Calculated properties

Formula & Symmetry & Case & Theory & Defect formation energy at the valence band maximum (q = 0) [eV] & Defect formation energy at the valence band maximum (q = -1) [eV] \\
\hline
RhF3 & R-3c & Fe on Rh's site, in the growth that favours it most & r2SCAN with HSE06 band edges & 0.21 & 3.36 \\